With PBEsol ΔSCF on r2SCAN geometries, we obtain for antisite indium on the phosphorus sublattice (In$_{\mathrm{P}}$) in zinc-blende indium phosphide in F$\bar{4}$3m (charge -2, atom: P with 4 In at 2.52 to 2.59 Å, 4.3 Å from the defect) (remark: such values missed their lab check, which had only other elements; one k-point can split like atoms by about 0.3 eV) a core-level P 2p binding-energy shift (relative to the perfect crystal) of -0.54 eV.